When gaseous S(NHMe)(NEtMe) (name: (ethylmethylamido)(methylamido)sulfur) is calculated with ωB97X-D3(BJ), the net Hirshfeld charge on the S atom is 0.06 e, the Hirshfeld charge on the N-methylamido ligand is -0.02 e and the sum of Hirshfeld atomic charges over the ethylmethylamido ligand is -0.03 e.